Calculated properties

V2O5 (C2/m) was studied in r2SCAN+rVV10, where its ΔHf equals -2.46 eV/atom. In experiments on V2O5 (Pmmn), the formation enthalpy is -373 kcal/mol, or -2.31 eV/atom (298 K).

Within r2SCAN+rVV10, Cr₂IrSe₅ (Cm) is found to have a ΔHf of -0.61 eV/atom.

Within r2SCAN meta-GGA, ThMn12-type YFe₁₂ is found to have a ΔHf of 0.03 eV/atom.

Within r2SCAN+rVV10, Pb₃Se₄ (P2₁) is found to have a ΔHf of -0.56 eV/atom.

Ag4MnO3S (P1) was studied in r2SCAN+rVV10, where its ΔHf equals -0.89 eV/atom.

MgV₂O₅ (Cmcm) was studied in r2SCAN meta-GGA, where its ΔHf equals -2.73 eV/atom.

Within r2SCAN+U, FePdF₄ (P3̄) is found to have a ΔHf of -2.07 eV/atom.

Na₅V₃F₁₄ (P4/mnc) was studied in r2SCAN+U, where its ΔHf equals -3.14 eV/atom.

Cs₄(OCN)Cl₃ (I4mm) was studied in r2SCAN meta-GGA, where its ΔHf equals -1.75 eV/atom.

SrAgAl (Pnnm) was studied in r2SCAN meta-GGA, where its ΔHf equals -0.29 eV/atom.

Within r2SCAN+U+rVV10, CuCoO(AsO₄) (P1̄) is found to have a ΔHf of -1.18 eV/atom.

TaBF₈ (P2₁2₁2₁) was studied in r2SCAN+rVV10, where its ΔHf equals -3.30 eV/atom.

FePd₆Au (Fm3̄m) was studied in r2SCAN meta-GGA, where its ΔHf equals -0.08 eV/atom.

Zr₂Zn₂Sn (Immm) was studied in r2SCAN meta-GGA, where its ΔHf equals -0.36 eV/atom.

Within r2SCAN+rVV10, NaSrAuHgAs₂ (P3m1) is found to have a ΔHf of -0.67 eV/atom.

Within r2SCAN meta-GGA, ScZn₂Ge₃ (P3m1) is found to have a ΔHf of -0.29 eV/atom.

BiSc₃Te₆ (Pm) was studied in r2SCAN+rVV10, where its ΔHf equals -1.13 eV/atom.

PrZn₃WN₅ (Pna2₁) was studied in r2SCAN meta-GGA, where its ΔHf equals -0.59 eV/atom.

MgScAlS₄ (Pnma) (nonmagnetic calculation) was studied in r2SCAN+rVV10, where its ΔHf equals -1.75 eV/atom.

Within r2SCAN meta-GGA, Nb₅Co₄Ge (C2/m) is found to have a ΔHf of -0.15 eV/atom.

Ag₂InGe (P2₁/m) (nonmagnetic calculation) was studied in r2SCAN meta-GGA, where its ΔHf equals 0.01 eV/atom.

BaCaS2 (R-3m) was studied in r2SCAN meta-GGA, where its ΔHf equals -2.39 eV/atom.

Within r2SCAN+rVV10, MgMoF₈ (P1̄) is found to have a ΔHf of -2.93 eV/atom.

Mo₃O₅ (C2/c) was studied in r2SCAN+U, where its ΔHf equals -1.93 eV/atom.